Simulation summary

Calculations on Sc4Mo12N21 in Cm with PBEsol yield an E_f of -1.0 eV per atom.
With r²SCAN+rVV10, we obtain for α-Ti2Be17 an E_f of -0.2 eV per atom.
With r²SCAN+rVV10, we obtain for Li5SbTe in P4/mmm an E_f of -0.9 eV per atom.
With r²SCAN+rVV10, we obtain for Hg3Se2S in Cc an E_f of -0.2 eV per atom.